DFT results

compound; symmetry; system; functional; remark; result
IrLa6Te2; P31m, no. 157; neutral Ir-on-Te antisite defect (Ir_Te), 27-atom simulation cell, with respect to the elemental phases; HSE06; doubtful: it includes the strain energy of another functional's geometry; formation enthalpy 3.14 eV
TeOS; P2_1/m, no. 11; -; SCAN0; -; calculated electronic band gap 3.32 eV
ZnCd3S3Te; R3m, no. 160; (11-20) facet, 8.3 Å thick; PBEsol+D3(BJ); -; VBM depth below vacuum 6.05 eV
AgBa4Ge; C2/c, no. 15; -; r2SCAN; -; near-Fermi-level density of states (DOS, window half-width ≈ 0.4 eV) 0.872 states/eV per atom
PdZrGe; Pnma, no. 62; -; optB88-vdW; -; calculated energy gap between occupied and unoccupied states 0.000 eV
Ga4GeSb2Te; I-42m, no. 121; (100) facet, 12.1 Å thick; r2SCAN; -; surface energy 0.81 J m⁻²
Al2Cu4Rh4Nb5Ti; Fmm2, no. 42; -; PET-OMAD-S (machine-learned potential); -; K0 172 GPa
ZnCu6Au5; Immm, no. 71; -; PBEsol; -; Debye temperature derived from elastic moduli 226.4 K
Mo3W5Ta; P-1, no. 2; neutral W-on-Mo antisite defect (W_Mo) (site 4 of 4), supercell of 36 atoms; PBEsol; -; near-Fermi-level density of states (DOS, window half-width ≈ 0.4 eV) 0.451 states/eV per atom
InPdBa; C2/m, no. 12; -; r2SCAN; -; volume 29.4 Å³/atom
Mn3VSe6; R3, no. 146; Mn-site Ti (Ti_Mn) (site 2 of 3), sublattice concentration 1/9; r2SCAN; not the ground state; "near-Fermi-level density of states (DOS, window half-width ≈ 0.4 eV) 0.401 states/eV per atom; spin polarisation near the Fermi level 98.57 %; total magnetization of the cell 39 μ_B; largest atomic spin magnetic moment 4.146 μ_B"
Al2B3As3Sb2; C2, no. 5; Al-site Ga (Ga_Al) (site 2 of 2), sublattice concentration 1/10; PET-OMat-S (machine-learned potential); -; ΔE_sub 0.07 eV